Calculated properties

According to hybrid DFT (HSE06), Mg,W-codoped polar orthorhombic HfO2 (Pca2₁) with 6.25% Mg and 6.25% W on the cation sites (zero external stress, random alloy modelled by one Hf28Mg2W2O64 SQS) (remark: not checked against measurements) has a Hill bulk modulus of 188 GPa and a Hill shear modulus of 106 GPa.
According to DFT (r2SCAN), polar orthorhombic (Pca21) HfO2 with Na on 6.25% of the cation sites and compensating vacancies on 4.69% of the O sites (zero external stress, random alloy modelled by one Hf30Na2O61 SQS) (remark: not checked against measurements) has a Hill bulk modulus of 193 GPa and a Hill shear modulus of 86 GPa.
At the hybrid DFT (HSE06) level, polar o-HfO2 with 6.25% of the cations replaced by La, placed by filling adjacent cation planes normal to its b axis in turn, and 1.56% of the O sites vacant for compensation (Hf30La2O63 supercell, zero stress) (remark: not checked against measurements) shows a Hill bulk modulus of 195 GPa and a Hill shear modulus of 104 GPa.
At the hybrid DFT (HSE06) level, Al/H co-substituted polar orthorhombic Hf0.5Zr0.5O2, Al at 6.25% of the cation sublattice and H at 3.12% of the anion sublattice (zero external stress, random alloy modelled by one Hf15Zr15Al2O62H2 SQS) (remark: not checked against measurements) shows a Hill bulk modulus of 201 GPa and a Hill shear modulus of 100 GPa.
According to DFT (LDA), Ca,Ta-codoped polar orthorhombic Hf0.5Zr0.5O2 (Pca2₁) with 6.25% Ca and 12.5% Ta on the cation sites (zero external stress, random alloy modelled by one Hf13Zr13Ta4Ca2O64 SQS) (remark: not checked against measurements) has a Hill bulk modulus of 220 GPa and a Hill shear modulus of 108 GPa.
At the DFT-PBEsol level, aluminum- and yttrium-doped Pca2_1 HfO2 with the two dopants on 3.12% and 3.12% of the cation sites respectively and 1.56% of the O sites vacant for charge compensation (zero external stress, random alloy modelled by one Hf30AlYO63 SQS) (remark: not checked against measurements) shows a Hill bulk modulus of 204 GPa and a Hill shear modulus of 102 GPa.
According to r2SCAN+rVV10, lanthanum and vanadium co-doped Hf0.5Zr0.5O2, monoclinic P21/c polymorph, 9.38% and 9.38% of cation sites respectively (zero external stress, random alloy modelled by one Hf13Zr13La3V3O64 SQS) (remark: not checked against measurements) has a Hill bulk modulus of 154 GPa and a Hill shear modulus of 68 GPa.
At the DFT (LDA) level, polar orthorhombic (Pca21) Hf0.25Zr0.75O2 with Mg on 6.25% of the cation sites and compensating vacancies on 3.12% of the O sites (zero external stress, random alloy modelled by one Zr23Hf7Mg2O62 SQS) (remark: not checked against measurements) shows a Hill bulk modulus of 215 GPa and a Hill shear modulus of 95 GPa.
According to DFT (LDA), polar orthorhombic (Pca21) Hf0.25Zr0.75O2 with Al on 6.25% of the cation sites and compensating vacancies on 1.56% of the O sites (stress-free, one quasi-random Zr23Hf7Al2O63 cell) (remark: not checked against measurements) has a Hill bulk modulus of 210 GPa and a Hill shear modulus of 88 GPa.
At the DFT (r2SCAN) level, polar orthorhombic (Pca21) ZrO2 with Sr on 3.12% of the cation sites, compensating vacancies on 1.56% of the O sites and uncompensated vacancies on 1.56% of the O sites (stress-free, one quasi-random Zr31SrO62 cell) (remark: not checked against measurements) shows a Hill bulk modulus of 194 GPa and a Hill shear modulus of 97 GPa.
At the DFT (LDA) level, Y/F co-substituted polar orthorhombic HfO2, Y at 3.12% of the cation sublattice and F at 1.56% of the anion sublattice (zero external stress, random alloy modelled by one Hf31YO63F SQS) (remark: not checked against measurements) shows a Hill bulk modulus of 236 GPa and a Hill shear modulus of 118 GPa.
According to r2SCAN+rVV10, tetragonal (P42/nmc) HfO2 co-doped with 12.5 at.% Al and 6.25 at.% Mo (cation basis) (zero external stress, random alloy modelled by one Hf26Al4Mo2O64 SQS) (remark: not checked against measurements; the tetragonal cell is distorted, and is tetragonal only on average) has a Hill bulk modulus of 188 GPa and a Hill shear modulus of 69 GPa.
At the r2SCAN+rVV10 level, tetragonal (P42/nmc) HfO2 co-doped with 9.38 at.% Ga and 9.38 at.% V (cation basis) (zero external stress, random alloy modelled by one Hf26Ga3V3O64 SQS) (remark: not checked against measurements; the tetragonal cell is distorted, and is tetragonal only on average) shows a Hill bulk modulus of 143 GPa and a Hill shear modulus of 56 GPa.
According to DFT-PBEsol, polar orthorhombic (Pca21) Hf0.5Zr0.5O2 with Ga on 3.12% of the cation sites, Sc on 3.12% of the cation sites and compensating vacancies on 1.56% of the O sites (stress-free, one quasi-random Hf15Zr15GaScO63 cell) (remark: not checked against measurements) has a Hill bulk modulus of 207 GPa and a Hill shear modulus of 97 GPa.
According to r2SCAN+rVV10, Y,Mo-codoped polar orthorhombic Hf0.5Zr0.5O2 (Pca2₁) with 12.5% Y and 6.25% Mo on the cation sites (zero external stress, random alloy modelled by one Hf13Zr13Y4Mo2O64 SQS) (remark: not checked against measurements) has a Hill bulk modulus of 186 GPa and a Hill shear modulus of 97 GPa.
According to r2SCAN+rVV10, polar orthorhombic (Pca21) Hf0.5Zr0.5O2 with Y on 3.12% of the cation sites and P on 3.12% of the cation sites (stress-free, one quasi-random Hf15Zr15YPO64 cell) (remark: not checked against measurements) has a Hill bulk modulus of 205 GPa and a Hill shear modulus of 102 GPa.
At the DFT (LDA) level, Mg,Ta-codoped polar orthorhombic Hf0.5Zr0.5O2 (Pca2₁) with 3.12% Mg and 6.25% Ta on the cation sites (zero external stress, random alloy modelled by one Zr15Hf14Ta2MgO64 SQS) (remark: not checked against measurements) shows a Hill bulk modulus of 226 GPa and a Hill shear modulus of 112 GPa.
At the r2SCAN+rVV10 level, La,Y-codoped m-HfO2 (P21/c), 3.12% La and 3.12% Y per cation site, compensating V_O on 1.56% of O sites (zero external stress, random alloy modelled by one Hf30LaYO63 SQS) (remark: not checked against measurements) shows a Hill bulk modulus of 176 GPa and a Hill shear modulus of 97 GPa.
At the DFT (r2SCAN) level, polar orthorhombic (Pca21) ZrO2 with Mg on 6.25% of the cation sites and Mo on 6.25% of the cation sites (stress-free, one quasi-random Zr28Mg2Mo2O64 cell) (remark: not checked against measurements) shows a Hill bulk modulus of 157 GPa and a Hill shear modulus of 91 GPa.
At the r2SCAN+rVV10 level, Al,P-codoped polar orthorhombic Hf0.5Zr0.5O2 (Pca2₁) with 6.25% Al and 6.25% P on the cation sites (zero external stress, random alloy modelled by one Hf14Zr14Al2P2O64 SQS) (remark: not checked against measurements; uncertain, as one strain is very soft) shows a Hill bulk modulus of 188 GPa and a Hill shear modulus of 87 GPa.
According to DFT (r2SCAN), polar orthorhombic (Pca21) Hf0.25Zr0.75O2 with Ca on 6.25% of the cation sites and compensating vacancies on 3.12% of the O sites (zero external stress, random alloy modelled by one Zr23Hf7Ca2O62 SQS) (remark: not checked against measurements) has a Hill bulk modulus of 199 GPa and a Hill shear modulus of 95 GPa.